Calculated properties

MnIr2Zn intermetallic (space group Fm-3m, cubic); MS-PBEl (remark: not the ground state); magnetic moment 0.78 μB/atom
LaMn2GeSi (space group I4mm), +1.5% biaxial strain in the (001) plane, other dimensions held; WC; magnetic moment 0.72 μB/atom
lead vanadium oxide PbVO3 (space group P21/m, monoclinic); DFT (PBEsol); magnetic moment 0.20 μB/atom
NiAu2 intermetallic (space group C2/m, monoclinic), 4 GPa; DFT (r2SCAN); magnetic moment 0.20 μB/atom
gadolinium lutetium oxide GdLuO3 (space group P63/mmc, hexagonal), in the unit cell of GdScO3; PBEsol+SOC; magnetic moment 1.39 μB/atom
MnAs2O6 (space group P-31m, trigonal), two-up, one-down spin sequence; PBE0; magnetic moment 0.19 μB/atom
HfZrPtCo intermetallic (space group F-43m, cubic); DFT (PBEsol); magnetic moment 0.02 μB/atom
Mn2CN2O2 (space group C2/m); hybrid DFT (HSE06); magnetic moment 0.00 μB/atom